With DFT (r2SCAN), we obtain for tetragonal Sc₅PdPt₄ (space group P4/mmm) a 400–700 nm absorption cross section per volume of a sphere in water in the small-particle limit of 33 μm²/μm³ and a 700–1350 nm absorption cross section per volume of a sphere in water in the small-particle limit of 5.3 μm²/μm³.
Calculations on cubic Li₂PdSb (space group F4̄3m) with DFT (r2SCAN) yield a mean ε2 over 800–2500 nm (interband only, no Drude term) of 4.7.
Calculations on Mg2Cu2SbAs (space group Pm) with DFT (r2SCAN) yield a DOS at EF with SOC of 0.07 per eV per atom.
Calculations on HfSnSi2O7 (space group C2) with DFT (r2SCAN) yield a principal component of the electric field gradient at the hafnium site of -17.5 ×10²¹ V/m², a (Vxx − Vyy)/Vzz at the Hf site of 0.47, an abs(CQ) for Hf of 1425 MHz, a highest nuclear quadrupole resonance frequency of hafnium of 298 MHz, a principal component of the electric field gradient at the tin site of 14.9 ×10²¹ V/m² and a (Vxx − Vyy)/Vzz at the Sn site of 0.53.
With r2SCAN+U, we obtain for monoclinic Cu₂Ge(PO₄)₂(OH)₂·4H₂O (space group P2₁/c) an avg. Bader charge (Cu) of 1.34 e, an avg. Bader charge (Ge) of 2.64 e, an avg. Bader charge (H) of 0.63 e, an avg. Bader charge (P) of 3.88 e and an avg. Bader charge (O) of -1.38 e.
With DFT (r2SCAN), we obtain for monoclinic zirconium tetrafluoride (space group P2₁/c) an avg. Bader charge (Zr) of 2.93 e and an avg. Bader charge (F) of -0.73 e.
With DFT (r2SCAN), we obtain for rhombohedral PbMgO₃ (space group R3c) a band gap Eg neglecting spin-orbit coupling (r2SCAN) of 1.34 eV.
With DFT (r2SCAN), we obtain for monoclinic Ag₄Au₃Sn₂ (space group C2/m) a Sn 5p PDOS per atom integrated over occupied states of 2.8 and a mean energy of the filled tin 5p states measured from the Fermi level of -3.69 eV.
With r2SCAN+rVV10, we obtain for tetragonal BaAuTe₂ (space group I4̄2d) a CIE L* of 62, an a* (CIELAB colour) of -3, a b* coordinate in CIELAB colour space of 1 and a chroma C* of 3.
With r2SCAN+rVV10, we obtain for monoclinic Zr₂AsSe₆ (space group C2/m) a Zr 4d projected DOS at the Fermi level (states/eV per Zr atom) of 0.21, an As 4s projected DOS at the Fermi level (states/eV per As atom) of 0.31, an As 4p projected DOS at the Fermi level (states/eV per As atom) of 0.041 and a Se 4p projected DOS at the Fermi level (states/eV per Se atom) of 0.51.
With DFT (r2SCAN), we obtain for orthorhombic ScZr₂Fe (space group Imm2) an atomic volume of 19.8 Å^3/atom.
With r2SCAN+rVV10 shifted to the HSE06 gap, we obtain for rhombohedral Ba₃GdLuS₆ (space group R3̄c) a long-wavelength index of refraction of 2.30, an electronic part of the relative permittivity (εel) of 5.29, an index of refraction at 589 nm of 2.42, a long-wavelength birefringence of 0.106, an optical birefringence at 589 nm of 0.159 and an Abbe number (νd) of 13.